Simulation summary

- Mo(110) with one threefold-site O atom per two top-layer Mo atoms (2×1 periodicity), surface Mo atom (bonded to O and 10 Mo, and to Cl of the adsorbate; 1.1 Å below the adsorbate-free surface's top heavy atom) beside reacted HCl (split into Cl (on Mo) and H (on Mo)), at a coverage of 0.89/nm²: r2SCAN ΔSCF on r2SCAN+rVV10 geometries (remark: other products may be lower) Mo 3d5/2 XPS peak position on a Fermi-referenced binding-energy scale calibrated with one measured line 228.11 eV, ΔE_B(Mo 3d5/2) relative to the substrate line 0.22 eV, Mo 3d5/2 CLS in the initial-state approximation, relative to the substrate peak 0.36 eV, Mo 3d5/2 core-level shift from the substrate line (final-state part only) -0.14 eV